First-principles data

With DFT-r2SCAN, we obtain for LaYAgAl [F-43m, #216] a density of electronic states g(E) within roughly 0.4 eV on either side of the Fermi level of 0.760 states/eV per atom.